Computed values

When a Fe interstitial (Feᵢ) in aluminum nitride is calculated with DFT (r2SCAN), the Bader charge of the Fe atom in charge state +3 is 1.00 e, the Bader charge of the Fe atom in charge state +2 is 0.68 e, the Bader charge of the Fe atom in charge state +1 is 0.36 e, the Bader charge of the Fe atom in charge state 0 is -0.27 e and the Bader charge of the Fe atom in charge state -1 is -0.91 e.
We ran DFT (r2SCAN) on a Fe atom occupying a Ga lattice site (Fe_Ga) in indium gallium zinc oxide (R3m) and found that its Bader charge of the Fe atom in charge state +1 is 1.89 e and its Bader charge of the Fe atom in charge state 0 is 1.83 e.
When a Fe atom occupying a Sc lattice site (Fe_Sc) in ScAl₇N₈ (Cm) (an ordered alloy) is calculated with DFT (r2SCAN) (remark: this charge state isn't settled), the Bader charge of the Fe atom in charge state +2 is 1.56 e.
When a Fe atom occupying a Cu lattice site (Fe_Cu) in cuprite (copper(I) oxide) is calculated with DFT (r2SCAN), the Bader charge of the Fe atom in charge state +1 is 1.01 e and the Bader charge of the Fe atom in charge state 0 is 0.79 e.
When a Fe atom occupying a Mo lattice site (Fe_Mo) in 2H-molybdenum disulphide is calculated with r2SCAN+rVV10 (remark: this charge state isn't settled), the Bader charge of the Fe atom in charge state 0 is 0.88 e.
When a Fe atom occupying an Al lattice site (Fe_Al) in GaAl₇N₈ (Cm) (an ordered alloy, on the 2a site with 4 N neighbours at a mean 1.90 Å) is calculated with DFT (r2SCAN), the Bader charge of the Fe atom in charge state +2 is 1.57 e, the Bader charge of the Fe atom in charge state +1 is 1.55 e, the Bader charge of the Fe atom in charge state 0 is 1.53 e and the Bader charge of the Fe atom in charge state -1 is 1.17 e.
When a top Fe atom (originally bonded to 5 Cl) carrying 1 PMe3 on FeCl₂ (10-14) (1.50 nm² cell) is calculated with r2SCAN+rVV10, the net Bader charge on the Fe atom is 1.23 e, the total Bader charge on the ligands is 0.19 e, the displacement of the Fe atom away from the surface is 0.42 Å, the shortest bond length between the Fe atom and the surface is 2.35 Å and the number of surface atoms still bonded to the Fe atom is 5.
When a Fe interstitial (Feᵢ) in HZO (P-1) (an ordered alloy) is calculated with DFT (r2SCAN), the Bader charge of the Fe atom in charge state +4 is 1.77 e, the Bader charge of the Fe atom in charge state +3 is 1.51 e, the Bader charge of the Fe atom in charge state 0 is 0.66 e, the Bader charge of the Fe atom in charge state -1 is 0.31 e and the Bader charge of the Fe atom in charge state -2 is 0.00 e.
We ran DFT (r2SCAN) on a Fe interstitial (Feᵢ) in sinoite (disilicon dinitride oxide) and found that its Bader charge of the Fe atom in charge state +2 is 1.38 e, its Bader charge of the Fe atom in charge state +1 is 0.83 e, its Bader charge of the Fe atom in charge state -1 is -0.19 e, its Bader charge of the Fe atom in charge state -2 is -0.70 e and its Bader charge of the Fe atom in charge state -3 is -0.71 e.
We ran DFT (r2SCAN) on a Fe atom occupying a Ta lattice site (Fe_Ta) in orthorhombic tantalum(V) nitride (on the 4c site with 6 N neighbours at a mean 2.08 Å) and found that its Bader charge of the Fe atom in charge state +4 is 1.56 e, its Bader charge of the Fe atom in charge state -2 is 1.67 e and its Bader charge of the Fe atom in charge state -3 is 1.42 e.
We ran r2SCAN+rVV10 on a Fe interstitial (Feᵢ) in 2H-tungsten disulphide and found that its Bader charge of the Fe atom in charge state +1 is 0.81 e, its Bader charge of the Fe atom in charge state 0 is 0.67 e, its Bader charge of the Fe atom in charge state -1 is 0.55 e and its Bader charge of the Fe atom in charge state -2 is 0.47 e.
When Fe on Ga's site in zinc-blende GaSb (F-43m) is calculated with r2SCAN+rVV10, the Bader charge of the Fe atom in charge state -1 is 0.47 e.